Computed values

r2SCAN gives an In atom (bonded to 6 O at 2.14 to 2.30 Å) in amorphous InGaZnO4 generated with a cooling rate of 270 K/ps (no defects, quench #7) (remark: such values missed their lab check, which had only other elements; a learned potential made the glass) a ¹¹⁵In nuclear quadrupole coupling constant (C_Q) of -135 MHz and an electric field gradient asymmetry parameter of 0.33. r2SCAN gives Al_i migration in tungsten carbide (W2C) in P-31m, no. 162 (remark: not checked against measurements) a migration energy in the (001) plane of 0.96 eV, a migration energy for three-dimensional diffusion of 2.13 eV and a dissolution energy of Al at the rate-limiting saddle point (reference: bulk aluminum) of 5.71 eV. HSE06 on r2SCAN geometries predicts that an H atom (neighbours Ga at 1.67 Å (which has 3 O), In at 1.83 Å (5 O); nearest O at 2.29 and 2.63 Å) at an O vacancy holding one H (charge -1; as H on metal; the missing O was bonded to 1 In, 1 Ga and 2 Zn; nearest metals Zn at 1.9 Å, Ga at 1.9 Å, In at 2.2 Å, Zn at 2.3 Å and Zn at 3.4 Å) in amorphous indium gallium zinc oxide with an atomic ratio of In:Ga:Zn = 5:1:6 (remark: such values missed their lab check, which had only other elements; a learned potential made the glass; it may ionize in a larger cell; metals trap two of the electrons, and in HSE06 such forms are almost never as stable as charge +1) has a ²H C_Q of 0.090 MHz and an electric field gradient asymmetry parameter of 0.19. CCSD(T)//ωB97X-D3(BJ) predicts that the gas-phase reaction e + IrH(PF3) → Ir(PF3) + H⁺ + 2e (remark: not checked against measurements; includes a large, rough spin-orbit shift) has a 0 K thermochemical limit for the reaction of 16.43 eV. HSE06 predicts that an Au atom occupying a Si lattice site (Au_Si) in ordered Ge0.25Si0.75 in P-4m2, no. 115 (ordered alloy, Wyckoff position 2g with 2 Si and 2 Ge neighbors at an average distance of 2.38 Å) (remark: this method missed its lab check on levels) has a 0–0 transition energy for hole capture starting from charge state -1 of 0.58 eV, a relaxation energy E_rel (hole capture, initial charge -1) of 0.08 eV, a ⟨ħω⟩ (h⁺ capture, initial q = -1) of 32 meV, a Huang–Rhys factor S (lower bound, hole capture, q = -1) of 2.5, a ΔE_b (classical, nonradiative hole capture, q = -1) of 0.76 eV and a PL peak position for radiative hole capture by the -1 charge state of 0.50 eV. r2SCAN+rVV10 predicts that bare Ru(0001) following hydrogen adsorption, 15.9 × 10¹⁴ cm⁻² H added (surface unit cell of 0.76 nm²) (remark: from a provisional projection) has a mean ICOHP of the intact Ru–Ru back bonds before modification, for surface Ru bonded to 3 H of the added atoms of -1.57 eV and a final-state average ICOHP of the unbroken back bonds to Ru of surface Ru atoms having 3 added H neighbours of -1.39 eV. ωB97M-V/SMD//B3LYP-D4 gives Si-N bond breaking by acid hydrolysis (H3O⁺ in water, Si3N4 cluster model Si(NH2)3-NH2) (3 additional explicit H₂O, etchant at 1 mol L⁻¹, associative reaction path) (remark: this method missed its lab check; ωB97M-V's Si-N barriers are far below those from measured etch rates) a gas-phase electronic energy term in the Gibbs free energy barrier ΔG‡ at 25 °C of 20.2 kJ mol⁻¹, a continuum solvation contribution to the Gibbs energy of activation at 25 °C of 36.1 kJ mol⁻¹, a vibrational zero-point term in the activation Gibbs energy at T = 25 °C of -12.9 kJ mol⁻¹, a thermal enthalpy component of the free energy barrier at 25 °C of 2.7 kJ mol⁻¹ and an entropic barrier −TΔS‡ at 25 °C of -7.1 kJ mol⁻¹. harmonic transition-state theory on RPBE//rev-vdW-DF2 gives the surface reaction Rh(CH2CHCH2)2* → Rh(CH2CHCH2)(CH2CHCH)* + H* on the Si-terminated MnP-type RhSi(011) surface (axes b < a < c) a log10(k_1/s⁻¹), forward step, T = 200 °C of 4.6, a log10(k_1/s⁻¹), forward step, T = 300 °C of 6.1, a log10(k_1/s⁻¹), forward step, T = 400 °C of 7.1 and a log10 of the reverse rate constant in s⁻¹ at 300 °C, per site at unit coverages of 5.4. scalar-relativistic r2SCAN predicts that a neutral Ar atom interacting with a neutral As atom in vacuum (most stable electronic state found, plus sign indicates excess positive charge on the As side) has an electric dipole moment μ(r = 1.1 Å) of -3.67 D, an electric dipole moment μ(r = 1.2 Å) of -3.83 D, an electric dipole moment μ(r = 1.3 Å) of -3.92 D, an electric dipole moment μ(r = 1.4 Å) of -3.94 D, an electric dipole moment μ(r = 1.5 Å) of -3.89 D and an electric dipole moment μ(r = 1.6 Å) of -3.79 D. r2SCAN on HSE06 geometries gives Ti at an interstitial site (Ti_i) in monoclinic HfO2 (charge +3, spin 1/2, about C1 symmetry, nucleus: Ti with 6 O at 1.89 to 2.67 Å and 2 Hf at 2.57 to 2.69 Å, part of the defect and with the most spin) (remark: transition-metal guests' couplings missed their lab check; the orbital term is left out, and may be large; in a test radical the isotropic part was over 25% off the all-electron value) a dipolar hyperfine constant T for ⁴⁷Ti (A∥ = a_iso + 2T) of 9.72 MHz. HSE06 ΔSCF on r2SCAN geometries predicts that a Zn atom (with a share of the trapped electrons; neighbours O at 1.98, 2.00 and 2.07 Å; nearest metal Ga at 2.35 Å; 5.37 Å from the defect) at an O vacancy holding one H (charge -1; as H on metal; the missing O was bonded to 2 Ga and 1 Zn; nearest metals Zn at 1.6 Å, Ga at 1.8 Å, Zn at 3.0 Å, Ga at 3.2 Å and Zn at 3.3 Å) in amorphous Ga-Zn mixed oxide with a molar Ga-to-Zn ratio of 1:2 (remark: not checked against measurements; a learned potential made the glass; metals trap two of the electrons, and in HSE06 such forms are almost never as stable as charge +1; without the cell's charged background, about 0.2 eV higher per unit of positive charge) has a Zn 2p binding energy relative to the average for zinc in the defect-free film of -0.23 eV. HSE06 (partly with r2SCAN force constants) + T-matrix and Boltzmann transport gives a Ge atom occupying an In lattice site (Ge_In) in indium nitride (InN) (+1 charge state, excluding phonon scattering by free carriers, isotropic average) (remark: the same calculation in r2SCAN missed its lab check on dopants that give free carriers; the defect's scattering is probably a little low) a critical defect concentration for a 10% drop in κ_L at room temperature of 7.6e+18 cm⁻³ and a critical defect concentration for a 50% drop in κ_L at room temperature of 1.7e+20 cm⁻³. PBEsol gives a (111) superlattice composed of the perovskites SrTiO3 and LaAlO3 ((m, n) = (1, 1) cation planes, stress σ = 0, SG I-4, pc axes a ≤ b ≤ c) (remark: not checked against measurements; its symmetry isn't settled) a unit cell parameter a of 3.819 Å, a lattice parameter b of 3.819 Å, a lattice constant c of 3.854 Å, a V per formula unit of 56.19 Å^3 and an average bond angle at the anions bridging octahedra of 169.9 degrees. r2SCAN+rVV10 predicts that an adsorbed Ir monomer on compressively strained Cu(110) (3%, biaxial) (remark: this method missed its lab check on metal adatoms; the adatom is metastable, as it's lower once it enters or rearranges the surface; the adatom is partly embedded, or the surface buckles under it) has an adsorption energy relative to the free atom (negative = bound) of -5.893 eV. PBEsol gives the band of the Si-O stretch of OH bonded to Si (mixed with the bend of OH bonded to Si; motion of the slab's own bonds; the lower in wavenumber of 2 such; 7 modes per cell) on α-cristobalite SiO2(101) with 4.9 single silanols per nm² (1.6 nm² cell) an average bond length for the stretching mode of 1.642 Å. detailed balance with unit sticking on r2SCAN+rVV10//rev-vdW-DF2 predicts that O2 adsorbed on Si-terminated NiSi2(111) (remark: the same calculation in rev-vdW-DF2 missed its lab check on binding energies; some starts fell apart, so it may be short-lived) has a base-10 logarithm of the desorption rate constant in s⁻¹ at 200 °C of -3.6, a base-10 logarithm of the desorption rate constant in s⁻¹ at 300 °C of -0.3 and a base-10 logarithm of the desorption rate constant in s⁻¹ at 400 °C of 2.0. HSE06 on r2SCAN geometries predicts that an O vacancy (charge +1; the missing O was bonded to 2 Ga and 1 Zn; nearest metals Ga at 1.8 Å, Ga at 1.9 Å, Zn at 2.1 Å, Ga at 3.2 Å and In at 3.5 Å) in amorphous indium gallium zinc oxide with an atomic ratio of In:Ga:Zn = 10:1:1 (remark: not checked against measurements; a learned potential made the glass; it may ionize in a larger cell; this form is never the stable one in HSE06) has an RMS field spread σ_B of the whole In, Ga and H EPR hyperfine pattern about its center of gravity of 44.7 mT, a root-mean-square width of the entire electron spin resonance spectrum arising from indium, gallium and hydrogen hyperfine interactions (neglecting the nucleus that broadens it most) of 34.6 mT and an effective fraction of the ~180-atom cell over which the spin is delocalised (participation ratio) of 0.056. scalar-relativistic Hartree-Fock gives an isolated pair of neutral Y and Hf atoms (lowest electronic state found, relative to the separate atoms) (remark: not checked against measurements) a potential energy of interaction with the atoms 0.8 Å apart of 579.4 eV, a potential energy of interaction with the atoms 0.9 Å apart of 359.4 eV and a potential energy of interaction with the atoms 1 Å apart of 227.3 eV. optB88-vdW//rev-vdW-DF2 predicts that OH(ads) on O-precovered Mo(110) with an O areal density of 6.2 × 10^14 cm⁻² (1.12 nm² surface supercell) (remark: the same calculation in rev-vdW-DF2 missed its lab check on clean surfaces) has an energy of formation from H2O(g) and H2(g) of -1.34 eV and a change in adsorption energy relative to the clean surface (positive = weaker binding) of 0.13 eV. LAK predicts that a TiN(001)/amorphous Al2O3/TiN(001) MIM structure (remark: one small model of the interface) has an excess Bader electrons on the electrode per unit interface area of 0.44 per nm². HSE06 ΔSCF on r2SCAN geometries gives the Hf-vacancy pair (Hf_Si–Va_N) in beta-Si3N4 (charge +1, on the N site with 3 Si at 1.73 Å, atom: Si with 3 N at 1.71 to 1.78 Å, 1.8 Å from the defect) (remark: such values missed their lab check; the frozen core may make Si's shifts 10 to 20% too large) a ΔE_B(Si 2p) relative to the perfect crystal of 0.46 eV. r2SCAN predicts that Ta/N co-substituted tetragonal Hf0.5Zr0.5O2 of space group P42/nmc, with Ta on 6.25% of cation sites and N on 3.12% of anion sites (fully relaxed, single Hf15Zr15Ta2O62N2 SQS) (remark: not checked against measurements; the tetragonal cell has distorted in this method) has a shortest lattice parameter of the pseudocubic cell of 5.073 Å, a middle pseudocubic lattice parameter of 5.100 Å and a longest edge of the pseudocubic cell of 5.239 Å. B2GP-PLYP-D3(BJ)//ωB97X-D3(BJ) predicts that gaseous RuCl2(CO)⁺ (quartet, cation of: carbonyldichlororuthenium) (remark: a ground state's spin is unsure) has a doublet–quartet electronic energy gap (E_D − E_Q) of 0.05 eV. r2SCAN gives Fe at an interstitial site (Fe_i) in 4H-SiC (overall spin moment 2 μB when the defect charge is 0, 1 μB when it is -1) a ΔQ in the one-dimensional configuration coordinate diagram (0/-1) of 1.37 amu^½ Å and a largest shift in atomic position between the relaxed 0 and -1 charge states of 0.14 Å. r2SCAN+rVV10 predicts that butanal adsorbed on Si0.5Ge0.5(100)-(2×1), with one H on each dimer atom (molecular adsorbate, areal density 0.82 nm⁻²) (remark: not checked against measurements; one random arrangement of the alloy; at best metastable, as a reacted form is lower in r2SCAN+rVV10) has a binding energy to the surface (negative if bound) of -0.36 eV. r2SCAN-D4//ωB97X-D3(BJ) predicts that the gas-phase ion-pair formation e⁻ + WCl5(NEtMe) → WCl4(NEtMe)⁺ + Cl⁻ + e⁻ (remark: not checked against measurements) has a 0 K thermochemical limit for the reaction of 6.39 eV. ωB97X-D3(BJ) gives gaseous InCl(NEtMe) (name: chloro(ethylmethylamido)indium) a distance between the indium and chlorine atoms of 2.462 Å, a distance between the indium and nitrogen atoms of 2.714 Å and a θ_Cl-In-N of 76 degrees. ωB97M-V/SMD//B3LYP-D4 predicts that the third intermediate in the aqueous cleavage of the Si-N bond of SiF3-NHSiH3 (a cluster model of silicon nitride) by H2F3⁻ (3 further explicit waters, etchant at 1 mol/L, associative path; at this point: adduct) has a Wiberg index of the scissile Si–N bond to the leaving group of 0.43, an IAO partial charge of the central Si of 1.98 e, an IAO atomic charge on the departing N atom of -0.94 e and a Wiberg bond order (WBO) of the new silicon–oxygen bond of 0.44. r2SCAN+rVV10 gives a free-standing (100) film of 6 cation layers cut from antipolar orthorhombic (Pbca) ZrO2 (indexed on a 10.1 × 5.3 × 5.1 Å cell, with 1 HF taken up on each face per 27 Å² cell) (remark: not checked against measurements) a surface stress along the 5.08 Å cell edge (tensile positive) of -2.72 N/m, a surface stress ⊥ 5.08 Å cell edge (+ tensile, − compressive) of 0.15 N/m and a magnitude of the surface stress f_xy (x along the 5.08 Å cell edge) of 0.03 N/m. r2SCAN+rVV10//rev-vdW-DF2 gives the step from cyclo[CCH2CH2CCHCH2CH2CH]* and O* (initial state) to cyclo[CCCH2CH2CCHCH2CH2]* and OH* (final state) on the Ir(211) facet (remark: not checked against measurements) a surface reaction energy ΔE, each adsorbate in its own cell of -0.73 eV. r2SCAN+rVV10//rev-vdW-DF2 predicts that C6* (chain) → CCCC* + C2* on Al/Ni-terminated NiAl(110) (chain-C6: a chain of bare carbon atoms) (remark: the same calculation in rev-vdW-DF2 missed its lab check) has a forward activation barrier from the adsorbed reactant of 1.05 eV. ωB97M-V/SMD//B3LYP-D4 gives the third transition state in the aqueous cleavage of the Si-N bond of SiF3-NHSiH3 (a cluster model of silicon nitride) by HF2⁻ with NH4⁺ (3 further explicit waters, etchant at 1 mol/L, its parts already together, associative path; at this point: Si-F forms) a Wiberg index of the scissile Si–N bond to the leaving group of 0.54, an IAO partial charge of the central Si of 2.03 e, an IAO atomic charge on the departing N atom of -0.98 e and a Wiberg bond index of the forming Si–F bond of 0.06.